Calculated properties

## zincblende BeSe, +1% equibiaxial strain in (001), other strain components zero
DFT (r2SCAN) results
calculated band gap: 3.1 eV
observed: unstrained BeSe (adamantine, F-43m): band gap 4.3 eV (300 K)

## AlInZnSeS3 (space group P1, triclinic)
hybrid DFT (HSE06) results
calculated band gap: 3.0 eV

## AlTe (space group C2/m, monoclinic)
HSE06+D3(BJ) results
calculated band gap: 1.1 eV

## Sc2AlN3 (space group Immm), -1% uniaxial strain along [001]
MS2 results
calculated band gap: 0.8 eV

## Pt3Ir5 (space group P4/mmm, tetragonal), using the Ir5Rh3 cell parameters
DFT (PBEsol) results
calculated band gap: 0.0 eV

## NaSeO4 (space group P-1, triclinic)
HISS results
calculated band gap: 7.0 eV

## Pd2SrBaSi2Ge4 (space group Amm2, orthorhombic)
DFT (PBEsol) results
calculated band gap: 0.0 eV

## Ti2In (space group Cmcm), -1.5% biaxial strain in the (001) plane
DFT (r2SCAN) results
calculated band gap: 0.0 eV

## MgCN2 (space group R-3m), +0.5% biaxial strain in the (11-20) plane
mBEEF results
calculated band gap: 4.5 eV

## SrB2O4 (space group Cccm, orthorhombic)
B3LYP results
calculated band gap: 6.9 eV

## InScRb2I4Br2 (space group P-1, triclinic)
r2SCAN+D3(BJ)-ATM+SOC results
calculated band gap: 2.1 eV

## TiW2HfO8 (space group Cmmm, orthorhombic), using the HfZr2TiO8 cell parameters
v2-sregTM results
calculated band gap: 0.0 eV